First-principles data

| formula | symmetry | system | method | remark | principal HFCC A(⁷⁵As), smallest in magnitude [MHz] | ⁷⁵As hyperfine principal component A2 (ordered by magnitude) [MHz] | largest-magnitude principal value of the ⁷⁵As hyperfine tensor [MHz] |
|---|---|---|---|---|---|---|---|
| zinc-blende GaAs | F-43m | Ti on Ga's site, charge 0, spin 1/2, about D2d symmetry, nucleus: As with 4 Ga at 2.45 to 2.46 Å, 6.18 Å from the atom with the most spin, mean of 4 alike | DFT-HSE06 | the isotropic part lacks core polarization; in a test radical the isotropic part was over 25% off the all-electron value | -1.51 | -1.59 | -3.81 |